DFT results

LaZnGaAl2 [I-4m2, tetragonal] / DFT-r2SCAN / Drude plasma frequency: 3.60 eV / RMS Fermi velocity: 6.77 ×10⁵ m/s / λ × ρ_0: 27.7 ×10⁻¹⁶ Ω m² / smallest principal plasma frequency: 2.67 eV / largest principal value of ω_p: 3.99 eV / resistivity–mean free path product along the best axis: 23.8 ×10⁻¹⁶ Ω m²
Rb5Au2Te [I4/mcm, tetragonal] / DFT-r2SCAN / Drude plasma frequency: 1.41 eV / RMS Fermi velocity: 2.38 ×10⁵ m/s / λ × ρ_0: 66.5 ×10⁻¹⁶ Ω m² / smallest principal plasma frequency: 1.23 eV / largest principal value of ω_p: 1.50 eV / resistivity–mean free path product along the best axis: 54.4 ×10⁻¹⁶ Ω m²
PdCu2Zn [P4/mmm, tetragonal] / DFT-r2SCAN / Drude plasma frequency: 6.44 eV / RMS Fermi velocity: 10.1 ×10⁵ m/s / λ × ρ_0: 12.6 ×10⁻¹⁶ Ω m² / smallest principal plasma frequency: 4.97 eV / largest principal value of ω_p: 7.06 eV / resistivity–mean free path product along the best axis: 10.8 ×10⁻¹⁶ Ω m²
V2RhPtH [P4/mmm] / DFT-r2SCAN / Drude plasma frequency: 5.09 eV / RMS Fermi velocity: 4.78 ×10⁵ m/s / λ × ρ_0: 9.74 ×10⁻¹⁶ Ω m² / smallest principal plasma frequency: 4.74 eV / largest principal value of ω_p: 5.72 eV / resistivity–mean free path product along the best axis: 8.89 ×10⁻¹⁶ Ω m²
VIr2Zn2 [Cmmm, orthorhombic] / DFT-r2SCAN / Drude plasma frequency: 5.33 eV / RMS Fermi velocity: 5.50 ×10⁵ m/s / λ × ρ_0: 10.5 ×10⁻¹⁶ Ω m² / smallest principal plasma frequency: 4.94 eV / largest principal value of ω_p: 5.58 eV / resistivity–mean free path product along the best axis: 9.43 ×10⁻¹⁶ Ω m²
Rh2TaIn [Pmmm, orthorhombic] / DFT-r2SCAN / Drude plasma frequency: 5.04 eV / RMS Fermi velocity: 5.07 ×10⁵ m/s / λ × ρ_0: 10.3 ×10⁻¹⁶ Ω m² / smallest principal plasma frequency: 3.27 eV / largest principal value of ω_p: 5.85 eV / resistivity–mean free path product along the best axis: 7.54 ×10⁻¹⁶ Ω m²
Hf5Mn4Ir [P4/mmm, tetragonal] / DFT-r2SCAN / Drude plasma frequency: 2.68 eV / RMS Fermi velocity: 2.51 ×10⁵ m/s / λ × ρ_0: 18.7 ×10⁻¹⁶ Ω m² / smallest principal plasma frequency: 1.17 eV / largest principal value of ω_p: 3.17 eV / resistivity–mean free path product along the best axis: 13.4 ×10⁻¹⁶ Ω m²
CuSeF [P2/m, monoclinic] / DFT-r2SCAN / Drude plasma frequency: 2.17 eV / RMS Fermi velocity: 2.62 ×10⁵ m/s / λ × ρ_0: 30.9 ×10⁻¹⁶ Ω m² / smallest principal plasma frequency: 1.75 eV / largest principal value of ω_p: 2.38 eV / resistivity–mean free path product along the best axis: 25.3 ×10⁻¹⁶ Ω m²
Ca2NiPd3Sb4 [P-4m2, tetragonal] / DFT-r2SCAN / Drude plasma frequency: 3.92 eV / RMS Fermi velocity: 5.44 ×10⁵ m/s / λ × ρ_0: 18.3 ×10⁻¹⁶ Ω m² / smallest principal plasma frequency: 3.36 eV / largest principal value of ω_p: 4.17 eV / resistivity–mean free path product along the best axis: 16.1 ×10⁻¹⁶ Ω m²
Cs2In3 [I4/mmm, tetragonal] / DFT-r2SCAN / Drude plasma frequency: 0.47 eV / RMS Fermi velocity: 3.49 ×10⁵ m/s / λ × ρ_0: 953 ×10⁻¹⁶ Ω m² / smallest principal plasma frequency: 0.13 eV / largest principal value of ω_p: 0.57 eV / resistivity–mean free path product along the best axis: 680 ×10⁻¹⁶ Ω m²
Nb5Ru4Si4 [I4/m, tetragonal] / DFT-r2SCAN / Drude plasma frequency: 3.35 eV / RMS Fermi velocity: 3.94 ×10⁵ m/s / λ × ρ_0: 18.3 ×10⁻¹⁶ Ω m² / smallest principal plasma frequency: 3.17 eV / largest principal value of ω_p: 3.69 eV / resistivity–mean free path product along the best axis: 14.6 ×10⁻¹⁶ Ω m²
Au8Ga2Ge [C2/m, monoclinic] / DFT-r2SCAN / Drude plasma frequency: 5.44 eV / RMS Fermi velocity: 8.43 ×10⁵ m/s / λ × ρ_0: 15.1 ×10⁻¹⁶ Ω m² / smallest principal plasma frequency: 4.86 eV / largest principal value of ω_p: 5.96 eV / resistivity–mean free path product along the best axis: 13.1 ×10⁻¹⁶ Ω m²
Mg3RuPd2Ga3 [P-62m] / DFT-r2SCAN / Drude plasma frequency: 4.07 eV / RMS Fermi velocity: 5.87 ×10⁵ m/s / λ × ρ_0: 18.1 ×10⁻¹⁶ Ω m² / smallest principal plasma frequency: 4.04 eV / largest principal value of ω_p: 4.11 eV / resistivity–mean free path product along the best axis: 17.3 ×10⁻¹⁶ Ω m²
Pd3Cu2Au3 [Immm, orthorhombic] / DFT-r2SCAN / Drude plasma frequency: 5.51 eV / RMS Fermi velocity: 8.61 ×10⁵ m/s / λ × ρ_0: 14.9 ×10⁻¹⁶ Ω m² / smallest principal plasma frequency: 4.78 eV / largest principal value of ω_p: 6.09 eV / resistivity–mean free path product along the best axis: 12.5 ×10⁻¹⁶ Ω m²
PdCr3Te8 [R-3m, rhombohedral] / r2SCAN+rVV10 / Drude plasma frequency: 3.36 eV / RMS Fermi velocity: 5.47 ×10⁵ m/s / λ × ρ_0: 25.4 ×10⁻¹⁶ Ω m² / smallest principal plasma frequency: 2.41 eV / largest principal value of ω_p: 3.75 eV / resistivity–mean free path product along the best axis: 20.2 ×10⁻¹⁶ Ω m²
Ca2MnGe2 [C2/m, monoclinic] / DFT-r2SCAN / Drude plasma frequency: 0.83 eV / RMS Fermi velocity: 1.71 ×10⁵ m/s / λ × ρ_0: 148 ×10⁻¹⁶ Ω m² / smallest principal plasma frequency: 0.40 eV / largest principal value of ω_p: 1.30 eV / resistivity–mean free path product along the best axis: 70.0 ×10⁻¹⁶ Ω m²